Relaxed structures from a DFT study of Mn on In's site at the P core of the 90° Shockley partial in InP (F-43m)

They can include metastable forms and reference structures, such as a clean host or a free molecule. Learned potentials proposed many of the starting structures, and made any amorphous part.

The defect in the dipole's cell (In287MnP288, charge -1, net moment 5 μB), relaxed in r2SCAN:
576
Lattice="20.4103 -20.5032 0.021 22.9027 20.5032 -0.0398 0 0 16.707" pbc="T T T"
P 11.417 -10.672 0.02
P 21.14 -7.265 0.001
P 28.313 -7.26 0
In 8.952 -6.367 0.014
In 23.551 -6.399 -0.002
In 30.713 -6.414 0.021
P 30.807 -3.851 0.007
P 37.684 -3.93 -0.004
P 8.852 -3.812 0.013
In 3.961 -2.979 0.005
In 18.935 -2.988 -0.005
In 1.101 0.425 0.001
In 8.183 0.405 0.033
P 36.86 2.927 -0.019
P 22.076 2.988 -0.012
In 17.379 3.898 -0.007
In 24.495 3.862 -0.016
P 17.442 6.442 0.003
P 24.603 6.419 -0.008
P 31.884 6.353 0.036
In 34.305 7.243 -0.014
In 19.834 7.281 -0.006
In 27.026 7.263 -0.003
P 12.647 9.788 -0.015
P 19.841 9.831 0.002
P 27.055 9.826 -0.007
In 15.04 10.629 0.03
In 22.237 10.693 -0.011
In 29.475 10.683 0.006
P 22.181 13.25 -0.016
P 29.44 13.247 -0.016
In 17.386 14.031 -0.006
In 24.585 14.104 -0.022
In 19.626 17.498 -0.034
P 3.528 -0.442 0.065
In 31.896 3.762 0.064
P 15.003 13.174 0.085
In 14.548 0.591 0.194
In 33.209 -3.016 0.279
P 33.969 -0.555 0.85
In 12.057 0.592 1.46
P 36.017 -0.636 1.751
P 12.755 -3.72 1.926
In 12.674 -6.3 2.028
P 30.062 -0.494 2.003
In 25.403 0.443 1.985
In 40.827 0.441 2.027
P 11.425 3.036 2.01
In 6.752 3.895 2.029
In 13.787 3.939 2.045
In 9.064 7.281 2.027
In 23.218 17.511 2.047
P 22.828 20.056 2.042
P 17.614 -17.51 2.083
In 20.024 -16.653 2.091
P 19.909 -14.097 2.09
P 27.081 -14.061 2.064
In 15.023 -13.274 2.095
In 22.315 -13.244 2.089
P 15.036 -10.691 2.091
P 22.286 -10.686 2.086
P 29.449 -10.681 2.075
In 31.859 -9.896 2.086
In 10.216 -9.766 2.113
In 17.462 -9.828 2.093
In 24.685 -9.822 2.086
P 31.847 -7.36 2.091
P 17.52 -7.26 2.097
P 24.725 -7.267 2.084
P 10.232 -7.178 2.101
In 19.947 -6.407 2.09
In 27.126 -6.419 2.082
P 27.237 -3.862 2.072
P 5.221 -3.816 2.105
P 20.105 -3.846 2.095
In 36.513 -3.142 2.108
In 22.531 -2.968 2.077
In 29.635 -3.032 2.085
In 7.645 -2.915 2.139
In 15.283 -2.93 2.057
P 15.911 -0.443 2.115
P 22.957 -0.429 2.056
In 4.779 0.429 2.129
In 18.285 0.423 2.105
P 4.389 2.976 2.068
P 18.51 2.98 2.081
P 25.715 2.992 2.06
In 35.53 3.702 2.071
In 28.175 3.819 2.063
In 20.903 3.851 2.081
P 35.505 6.309 2.065
P 21.007 6.409 2.084
P 28.246 6.39 2.079
P 13.84 6.473 2.08
In 30.683 7.232 2.126
In 16.245 7.262 2.092
In 23.408 7.278 2.082
P 16.244 9.806 2.114
P 23.437 9.838 2.081
P 30.707 9.818 2.094
In 18.634 10.662 2.092
In 25.848 10.697 2.08
P 18.582 13.213 2.092
P 25.811 13.259 2.07
In 20.966 14.087 2.074
In 28.228 14.127 2.075
P 20.832 16.642 2.054
In 34.226 -6.527 2.218
P 33.024 2.878 2.24
P 7.234 -0.377 2.251
P 34.161 -3.993 2.398
In 32.392 0.381 2.624
P 12.322 -0.42 3.853
In 28.844 0.428 4.032
In 37.072 0.414 3.981
P 13.862 -7.185 4.15
In 11.646 -2.885 4.086
P 26.455 -0.439 4.128
P 39.56 -0.44 4.058
In 1.124 0.431 4.147
P 14.924 2.971 4.118
P 36.842 2.962 4.145
P 7.873 3.104 4.14
In 39.278 3.83 4.127
In 10.265 3.936 4.109
P 10.255 6.479 4.117
P 24.434 16.648 4.14
In 19.634 17.525 4.133
P 21.222 -17.52 4.178
In 23.623 -16.663 4.181
P 16.272 -14.11 4.177
P 23.504 -14.108 4.177
In 18.692 -13.252 4.177
In 25.899 -13.252 4.17
P 11.421 -10.683 4.193
P 18.676 -10.69 4.176
P 25.854 -10.7 4.173
In 28.252 -9.871 4.167
In 13.834 -9.771 4.17
In 21.09 -9.834 4.174
P 21.143 -7.274 4.173
P 28.251 -7.33 4.173
In 30.664 -6.588 4.185
In 16.313 -6.368 4.181
In 23.549 -6.403 4.17
In 9.031 -6.238 4.192
P 30.644 -4.066 4.164
P 37.703 -3.911 4.208
P 16.436 -3.804 4.188
P 23.694 -3.847 4.164
P 9.066 -3.631 4.197
In 3.935 -2.99 4.182
In 18.904 -2.967 4.176
In 26.101 -2.985 4.158
P 3.531 -0.447 4.172
P 19.369 -0.436 4.233
In 14.719 0.398 4.191
In 21.801 0.434 4.174
P 29.359 2.949 4.182
P 22.092 2.986 4.163
In 17.313 3.829 4.161
In 24.511 3.854 4.151
P 31.88 6.347 4.241
P 17.408 6.388 4.179
P 24.619 6.418 4.163
In 19.804 7.248 4.171
In 34.311 7.229 4.159
In 12.653 7.288 4.167
In 27.04 7.278 4.163
P 12.64 9.826 4.173
P 19.827 9.803 4.176
P 27.081 9.849 4.163
In 15.049 10.616 4.21
In 22.222 10.677 4.169
In 29.505 10.73 4.172
P 22.172 13.234 4.162
P 29.51 13.313 4.157
In 17.392 14.04 4.189
In 24.573 14.093 4.156
In 31.857 3.762 4.323
P 15.023 13.154 4.262
In 8.357 0.586 4.38
In 32.933 -3.122 4.484
P 32.258 -0.636 5.126
In 10.843 0.586 5.649
P 30.18 -0.631 5.949
P 36.125 -0.503 6.141
In 40.812 0.429 6.145
In 29.591 -3.124 6.24
In 25.369 0.458 6.245
P 11.431 3.035 6.173
In 20.893 3.837 6.247
In 13.822 3.855 6.221
In 28.136 3.853 6.244
P 13.834 6.412 6.237
In 9.065 7.275 6.219
In 23.405 7.265 6.249
P 25.801 13.242 6.241
In 20.969 14.093 6.248
In 28.216 14.105 6.238
P 20.831 16.651 6.226
In 23.218 17.522 6.226
P 22.845 20.071 6.193
P 17.595 -17.52 6.261
In 20.012 -16.665 6.265
P 19.899 -14.106 6.269
P 27.08 -14.067 6.273
In 22.308 -13.254 6.267
In 15.068 -13.229 6.267
P 15.052 -10.66 6.255
P 22.277 -10.694 6.266
P 29.449 -10.682 6.259
In 31.854 -9.876 6.287
In 10.219 -9.771 6.28
In 17.478 -9.818 6.262
In 24.676 -9.831 6.258
P 17.532 -7.258 6.255
P 24.709 -7.277 6.262
P 31.845 -7.337 6.299
P 10.233 -7.182 6.277
In 19.956 -6.406 6.26
In 27.113 -6.449 6.264
In 12.673 -6.302 6.262
P 20.111 -3.851 6.253
P 27.196 -3.896 6.26
P 5.2 -3.845 6.261
P 12.744 -3.717 6.268
In 36.504 -3.05 6.278
In 22.536 -2.978 6.256
In 7.612 -2.921 6.262
In 15.252 -2.914 6.299
P 6.987 -0.434 6.313
P 22.961 -0.44 6.261
In 4.618 0.422 6.295
In 18.126 0.429 6.306
P 4.378 2.981 6.256
P 18.487 2.975 6.254
P 25.694 3.004 6.252
In 35.636 3.834 6.277
In 6.753 3.885 6.255
P 21.001 6.398 6.257
P 28.235 6.415 6.261
P 35.554 6.398 6.253
In 16.229 7.245 6.269
In 30.669 7.262 6.305
P 16.239 9.794 6.296
P 23.434 9.826 6.254
P 30.702 9.838 6.269
In 18.633 10.645 6.265
In 25.845 10.681 6.25
P 18.592 13.195 6.268
In 34.237 -6.527 6.368
P 15.664 -0.378 6.415
P 33.216 2.934 6.432
P 34.187 -3.986 6.488
In 33.842 0.455 6.83
P 10.573 -0.437 8.027
In 29.144 0.432 8.196
In 37.354 0.398 8.18
In 25.892 -13.203 8.345
P 25.873 -10.654 8.348
In 28.278 -9.82 8.345
P 13.896 -7.233 8.327
In 16.337 -6.398 8.349
P 16.489 -3.844 8.344
P 23.701 -3.839 8.348
In 18.935 -2.988 8.349
In 26.11 -2.959 8.343
In 11.271 -2.905 8.258
P 19.37 -0.454 8.343
P 39.743 -0.456 8.28
P 26.651 -0.433 8.26
In 21.775 0.438 8.328
P 36.873 2.933 8.349
P 7.931 2.981 8.321
P 22.075 2.988 8.341
P 29.395 2.976 8.311
P 15.003 3.104 8.333
In 39.285 3.846 8.326
In 10.292 3.891 8.273
In 17.379 3.898 8.347
In 24.493 3.863 8.339
P 10.254 6.439 8.3
P 24.601 6.419 8.345
In 12.655 7.248 8.325
In 34.308 7.243 8.35
In 19.834 7.279 8.348
P 12.647 9.789 8.339
P 27.054 9.827 8.345
In 22.237 10.692 8.343
P 22.182 13.249 8.338
P 29.44 13.248 8.336
In 24.586 14.104 8.331
P 24.453 16.66 8.314
In 19.634 17.492 8.323
P 21.213 -17.523 8.357
In 23.61 -16.66 8.36
P 16.276 -14.095 8.361
P 23.508 -14.1 8.356
In 18.696 -13.242 8.36
P 11.418 -10.672 8.375
P 18.674 -10.679 8.357
In 13.843 -9.804 8.352
In 21.089 -9.826 8.355
P 21.14 -7.265 8.355
P 28.306 -7.266 8.354
In 8.952 -6.367 8.368
In 23.55 -6.4 8.353
In 30.706 -6.428 8.377
P 30.784 -3.864 8.365
P 37.69 -3.932 8.356
P 8.852 -3.812 8.366
In 3.962 -2.979 8.358
P 3.528 -0.442 8.419
In 1.102 0.425 8.356
In 8.183 0.405 8.385
P 17.442 6.442 8.356
P 31.884 6.356 8.391
In 27.023 7.265 8.352
P 19.842 9.83 8.356
In 15.041 10.628 8.386
In 29.474 10.685 8.358
P 15.003 13.175 8.444
In 17.389 14.025 8.351
In 14.548 0.591 8.548
In 31.875 3.772 8.475
In 33.189 -3.083 8.649
P 33.929 -0.613 9.267
In 12.057 0.593 9.813
P 36.002 -0.627 10.109
P 12.755 -3.72 10.28
In 25.399 0.444 10.345
P 17.616 -17.509 10.446
In 20.026 -16.652 10.448
P 19.909 -14.097 10.446
P 27.081 -14.061 10.418
In 22.315 -13.244 10.443
P 15.036 -10.691 10.446
P 22.286 -10.686 10.44
P 29.449 -10.681 10.429
In 31.859 -9.897 10.441
In 17.462 -9.828 10.447
In 24.685 -9.822 10.441
P 31.846 -7.36 10.447
P 24.724 -7.267 10.439
In 19.946 -6.407 10.445
In 27.125 -6.42 10.438
In 12.674 -6.299 10.382
P 27.235 -3.863 10.429
P 20.104 -3.846 10.449
In 22.53 -2.969 10.433
In 15.284 -2.93 10.41
P 30.068 -0.497 10.36
P 22.955 -0.429 10.41
In 40.836 0.444 10.398
P 4.389 2.976 10.422
P 11.425 3.036 10.364
P 18.509 2.98 10.434
P 25.714 2.993 10.414
In 35.535 3.701 10.445
In 28.172 3.822 10.429
In 6.753 3.895 10.383
In 13.787 3.939 10.398
In 20.902 3.851 10.435
P 35.506 6.307 10.425
P 21.007 6.408 10.438
P 28.245 6.392 10.432
P 13.84 6.473 10.433
In 9.064 7.28 10.381
In 16.245 7.262 10.445
In 23.408 7.278 10.437
P 23.437 9.838 10.435
P 30.706 9.823 10.446
In 18.635 10.661 10.446
In 25.848 10.697 10.434
P 18.583 13.212 10.449
P 25.811 13.259 10.424
In 20.968 14.085 10.429
In 28.228 14.127 10.429
P 20.835 16.64 10.412
In 23.22 17.51 10.402
P 22.834 20.056 10.399
In 15.024 -13.274 10.453
In 10.216 -9.765 10.468
P 17.519 -7.26 10.451
P 10.232 -7.177 10.454
P 5.221 -3.816 10.458
In 36.508 -3.14 10.46
In 29.633 -3.033 10.455
In 7.645 -2.915 10.493
P 15.911 -0.443 10.469
In 4.78 0.429 10.483
In 18.284 0.423 10.459
In 30.68 7.239 10.483
P 16.244 9.806 10.469
In 34.225 -6.529 10.581
P 7.235 -0.377 10.604
P 33.029 2.877 10.612
P 34.16 -3.995 10.776
In 32.373 0.395 11.063
P 12.321 -0.42 12.206
In 11.646 -2.885 12.44
P 39.554 -0.442 12.413
In 28.851 0.43 12.394
In 37.054 0.396 12.408
P 21.224 -17.52 12.534
In 23.624 -16.662 12.535
P 16.27 -14.113 12.534
P 23.505 -14.107 12.531
In 18.689 -13.254 12.532
In 25.9 -13.251 12.524
P 11.421 -10.682 12.547
P 18.676 -10.692 12.53
P 25.856 -10.699 12.526
In 28.253 -9.868 12.522
In 13.833 -9.771 12.525
In 21.089 -9.834 12.529
P 21.143 -7.275 12.527
P 28.256 -7.327 12.527
P 13.863 -7.185 12.504
In 30.668 -6.579 12.542
In 16.313 -6.368 12.535
In 23.549 -6.403 12.525
In 9.031 -6.237 12.546
P 30.662 -4.059 12.521
P 16.435 -3.804 12.542
P 23.695 -3.847 12.519
In 3.936 -2.99 12.537
In 18.904 -2.967 12.531
In 26.102 -2.984 12.516
P 3.534 -0.448 12.526
P 26.46 -0.438 12.482
In 1.128 0.431 12.504
In 14.719 0.398 12.545
In 21.8 0.434 12.529
P 14.924 2.971 12.471
P 22.091 2.986 12.517
P 29.369 2.952 12.533
P 36.837 2.952 12.515
P 7.873 3.104 12.493
In 17.313 3.829 12.515
In 39.267 3.825 12.488
In 10.265 3.937 12.463
In 24.51 3.854 12.507
P 17.409 6.387 12.532
P 24.619 6.418 12.517
P 10.256 6.479 12.471
In 19.804 7.248 12.525
In 34.308 7.23 12.521
In 12.653 7.287 12.521
In 27.04 7.278 12.519
P 12.64 9.826 12.527
P 19.828 9.803 12.53
P 27.081 9.849 12.517
In 22.222 10.676 12.523
In 29.504 10.732 12.527
P 22.173 13.233 12.517
P 29.509 13.315 12.511
In 17.39 14.047 12.543
In 24.574 14.093 12.51
P 24.435 16.648 12.495
In 19.631 17.526 12.488
P 37.7 -3.906 12.561
P 9.066 -3.63 12.551
P 19.369 -0.436 12.587
P 31.877 6.354 12.589
In 15.049 10.617 12.565
P 15.023 13.153 12.621
In 8.358 0.585 12.734
In 31.878 3.771 12.721
In 32.935 -3.061 12.857
P 32.326 -0.582 13.545
In 10.844 0.586 14.003
P 30.208 -0.627 14.291
P 35.995 -0.513 14.5
In 40.808 0.425 14.502
P 11.431 3.035 14.527
P 22.844 20.071 14.546
P 17.594 -17.523 14.615
In 20.009 -16.666 14.619
P 19.899 -14.107 14.622
P 27.081 -14.067 14.626
In 22.307 -13.253 14.62
In 15.054 -13.24 14.621
P 15.049 -10.667 14.608
P 22.278 -10.694 14.62
P 29.45 -10.682 14.613
In 31.854 -9.875 14.641
In 10.219 -9.769 14.633
In 17.474 -9.822 14.616
In 24.677 -9.829 14.612
P 17.531 -7.26 14.608
P 24.713 -7.275 14.615
P 10.232 -7.18 14.631
In 19.955 -6.407 14.614
In 27.116 -6.445 14.618
In 12.673 -6.301 14.616
P 20.111 -3.851 14.607
P 27.206 -3.892 14.614
P 5.2 -3.845 14.615
P 12.744 -3.716 14.622
In 29.602 -3.113 14.592
In 22.535 -2.978 14.61
In 36.504 -3.016 14.626
In 7.612 -2.922 14.616
P 22.964 -0.44 14.614
In 4.619 0.423 14.65
In 25.374 0.457 14.601
P 4.379 2.981 14.61
P 18.487 2.975 14.607
P 25.695 3.003 14.605
In 20.893 3.838 14.601
In 28.14 3.848 14.595
In 35.561 3.797 14.63
In 6.753 3.886 14.609
In 13.822 3.855 14.575
P 13.835 6.411 14.591
P 21.002 6.399 14.611
P 28.237 6.413 14.614
P 35.545 6.378 14.606
In 16.23 7.244 14.622
In 9.065 7.275 14.573
In 23.406 7.265 14.603
P 16.24 9.792 14.65
P 23.434 9.825 14.608
P 30.702 9.84 14.622
In 18.633 10.648 14.618
In 25.846 10.681 14.605
P 18.59 13.197 14.62
P 25.802 13.241 14.596
In 20.967 14.094 14.602
In 28.217 14.104 14.593
P 20.83 16.651 14.58
In 23.216 17.522 14.58
P 31.846 -7.338 14.653
In 34.233 -6.513 14.722
In 15.251 -2.914 14.653
P 6.988 -0.434 14.667
In 18.126 0.429 14.66
In 30.672 7.263 14.658
P 34.192 -3.981 14.84
P 15.664 -0.378 14.769
P 33.181 2.829 14.763
Mn 33.836 0.459 15.208
P 10.573 -0.437 16.381
In 29.166 0.431 16.523
In 37.307 0.385 16.486
In 11.271 -2.905 16.612
P 39.718 -0.454 16.624
P 26.662 -0.431 16.612
In 10.292 3.891 16.627
P 21.214 -17.523 16.709
In 23.61 -16.66 16.713
P 16.274 -14.099 16.712
P 23.509 -14.099 16.709
In 18.692 -13.244 16.712
In 25.893 -13.201 16.698
P 18.674 -10.681 16.709
P 25.875 -10.651 16.701
In 13.842 -9.805 16.703
In 21.089 -9.826 16.707
In 28.28 -9.815 16.698
P 13.896 -7.233 16.68
In 16.336 -6.399 16.702
P 16.489 -3.844 16.697
P 23.703 -3.838 16.701
In 26.113 -2.956 16.693
P 19.371 -0.454 16.697
In 21.776 0.438 16.681
P 7.931 2.98 16.675
P 29.401 2.976 16.66
P 15.003 3.104 16.687
In 39.267 3.841 16.673
P 10.254 6.439 16.653
In 12.655 7.247 16.678
P 24.452 16.66 16.667
